Computed values

HSE06 on r2SCAN geometries run on amorphous InGaZnO4, O atom (neighbours Ga at 1.85 Å (which has 4 O), In at 2.08 Å (3 O), In at 2.26 Å (6 O); 3.91 Å from the defect) at an O vacancy holding one H (charge -1; as H on metal; the missing O was bonded to 1 In and 3 Zn; nearest metals Zn at 1.7 Å, Zn at 1.9 Å, Zn at 2.6 Å, In at 3.1 Å and Ga at 3.3 Å) (remark: such values missed their lab check; a learned potential made the glass; metals trap two of the electrons, and in HSE06 such forms are almost never as stable as charge +1) finished: ¹⁷O C_Q = -3.24 MHz, electric field gradient asymmetry parameter = 0.77